Calculated properties

Within r²SCAN+rVV10, LaAu3Te3 in R-3 is found to have a minimum Au–Te interatomic distance of 2.64 Å and a minimum La–Te interatomic distance of 3.31 Å.

Within r²SCAN+rVV10, C$_{11}$H$_{6}$Cl$_{2}$FN in P-1, triclinic is found to have a minimum C–H interatomic distance of 1.08 Å, a minimum C–N interatomic distance of 1.31 Å, a minimum C–F interatomic distance of 1.35 Å, a nearest-neighbour spacing d(C–C) of 1.38 Å and a minimum C–Cl interatomic distance of 1.73 Å.

Within r2SCAN, Al$_{8}$Mn$_{4}$Tm in I4/mmm, tetragonal is found to have a nearest-neighbour spacing d(Mn–Mn) of 2.54 Å, a minimum Mn–Al interatomic distance of 2.56 Å and a minimum Tm–Al interatomic distance of 3.02 Å.

Within r²SCAN+U, UGa$_{2}$BaBr$_{8}$ in P2/m, monoclinic is found to have a minimum U–Br interatomic distance of 2.72 Å, a minimum Ga–Br interatomic distance of 2.86 Å and a minimum Ba–Br interatomic distance of 3.20 Å.

PtRuScY in F-43m, cubic was studied in r2SCAN, where its minimum Sc–Ru interatomic distance equals 2.89 Å, its minimum Y–Pt interatomic distance equals 2.89 Å and its minimum Y–Ru interatomic distance equals 2.89 Å.

Zn$_{23}$Zr$_{6}$C in Fm-3m, cubic was studied in r2SCAN, where its minimum Zr–C interatomic distance equals 2.32 Å and its nearest-neighbour spacing d(Zn–Zn) equals 2.48 Å.

Pt$_{6}$NiMo in P4/mmm, tetragonal was studied in r2SCAN, where its minimum Mo–Pt interatomic distance equals 2.75 Å, its nearest-neighbour spacing d(Pt–Pt) equals 2.75 Å and its minimum Ni–Pt interatomic distance equals 2.76 Å.

CuSeO4 in P-1 was studied in r²SCAN+U, where its minimum Se–O interatomic distance equals 1.64 Å and its minimum Cu–O interatomic distance equals 1.91 Å.

Y$_{5}$AsS$_{4}$ in Immm, orthorhombic was studied in r2SCAN, where its minimum Y–S interatomic distance equals 2.77 Å and its minimum Y–As interatomic distance equals 2.79 Å.

Within r2SCAN, AuAgPt$_{2}$Ba$_{6}$ in R3, rhombohedral is found to have a minimum Ba–Pt interatomic distance of 3.15 Å, a minimum Ba–Au interatomic distance of 3.30 Å and a minimum Ba–Ag interatomic distance of 3.36 Å.

C$_{6}$H$_{6}$AgBF$_{4}$N$_{4}$ in Pc, monoclinic was studied in r²SCAN+rVV10, where its minimum N–H interatomic distance equals 1.01 Å, its minimum C–H interatomic distance equals 1.08 Å, its minimum C–N interatomic distance equals 1.33 Å, its minimum B–F interatomic distance equals 1.39 Å, its nearest-neighbour spacing d(C–C) equals 1.39 Å and its minimum Ag–N interatomic distance equals 2.11 Å.

Within r2SCAN, Sn$_{2}$RhBaGe in I4mm, tetragonal is found to have a minimum Rh–Ge interatomic distance of 2.41 Å, a minimum Rh–Sn interatomic distance of 2.65 Å and a minimum Ba–Ge interatomic distance of 3.46 Å.

Ca2IrC2 in P-3m1 was studied in r2SCAN, where its nearest-neighbour spacing d(C–C) equals 1.31 Å, its minimum Ir–C interatomic distance equals 1.99 Å and its minimum Ca–C interatomic distance equals 2.68 Å.

Within r2SCAN, RhRu$_{2}$Ta in P4/mmm, tetragonal is found to have a nearest-neighbour spacing d(Ru–Ru) of 2.73 Å and a minimum Ta–Rh interatomic distance of 2.73 Å.

Within r²SCAN+rVV10, Au$_{2}$Ba$_{2}$SbAs in P-6m2, hexagonal is found to have a minimum Au–As interatomic distance of 2.70 Å, a minimum Au–Sb interatomic distance of 2.70 Å and a minimum Ba–Au interatomic distance of 3.48 Å.

PdCu3Au in C2/c was studied in r2SCAN, where its nearest-neighbour spacing d(Cu–Cu) equals 2.56 Å, its minimum Pd–Cu interatomic distance equals 2.63 Å and its minimum Cu–Au interatomic distance equals 2.64 Å.